Calculations on the neutral Hf vacancy in rhombohedral HfZrCN (space group #160) (periodic cell with 28 atoms) with PBEsol yield an average outward relaxation of the first-neighbor shell around the defect of 0.130 Å and a largest atomic shift in the host crystal of 0.150 Å.
Calculations on the neutral N vacancy (next to 3 Si) in tetragonal ordered Ge0.5Si2.5N4 (space group #82) (periodic cell with 28 atoms) with PBEsol yield an average outward relaxation of the first-neighbor shell around the defect of -0.059 Å and a largest atomic shift in the host crystal of 0.189 Å.
With r2SCAN, we obtain for the neutral Ti vacancy in rutile TiO2 (periodic cell with 24 atoms) an average outward relaxation of the first-neighbor shell around the defect of 0.204 Å and a largest atomic shift in the host crystal of 0.562 Å.
Calculations on a neutral Zr-on-Hf antisite defect in cubic ordered Hf0.5Zr0.5W2 (space group #216) (periodic cell with 24 atoms) with PBE yield an average outward relaxation of the first-neighbor shell around the defect of 0.004 Å and a largest atomic shift in the host crystal of 0.005 Å.
Calculations on the neutral Zr vacancy in 211 MAX phase Zr2AlC (periodic cell with 32 atoms) with r2SCAN yield an average outward relaxation of the first-neighbor shell around the defect of 0.148 Å and a largest atomic shift in the host crystal of 0.202 Å.
Calculations on the neutral O vacancy (site 2 of 4) in orthorhombic HfTi2GeO8 (space group #35) (periodic cell with 24 atoms) with PBEsol yield an average outward relaxation of the first-neighbor shell around the defect of 0.084 Å and a largest atomic shift in the host crystal of 0.237 Å.
With PBE, we obtain for a neutral P-on-As antisite defect in tetragonal ordered AlP0.5As0.5 (space group #115) (periodic cell with 32 atoms) an average outward relaxation of the first-neighbor shell around the defect of -0.065 Å and a largest atomic shift in the host crystal of 0.065 Å.
Calculations on the neutral Ga vacancy (site 1 of 4) in monoclinic ordered In0.2Ga0.8Sb (space group #8) (periodic cell with 30 atoms) with PBE yield an average outward relaxation of the first-neighbor shell around the defect of -0.301 Å and a largest atomic shift in the host crystal of 0.318 Å.
With PBEsol, we obtain for a neutral Si-on-Ge antisite defect in monoclinic SnGe2SiO8 (space group #12) (periodic cell with 36 atoms) an average outward relaxation of the first-neighbor shell around the defect of -0.075 Å and a largest atomic shift in the host crystal of 0.090 Å.
With PBEsol, we obtain for a neutral Ti vacancy in Sr2TiO4 (space group Immm) (under -0.75% of biaxial strain in the (100) plane, 35-atom cell) an average outward relaxation of the first-neighbor shell around the defect of 0.115 Å and a largest atomic shift in the host crystal of 0.221 Å.
Calculations on a neutral Al-on-Cu antisite defect in monoclinic CuAl3 (space group #12) (periodic cell with 48 atoms) with r2SCAN yield an average outward relaxation of the first-neighbor shell around the defect of 0.043 Å and a largest atomic shift in the host crystal of 0.070 Å.
With PBEsol, we obtain for the neutral La vacancy in tetragonal La2H5 (space group #141) (periodic cell with 28 atoms) an average outward relaxation of the first-neighbor shell around the defect of 0.268 Å and a largest atomic shift in the host crystal of 0.434 Å.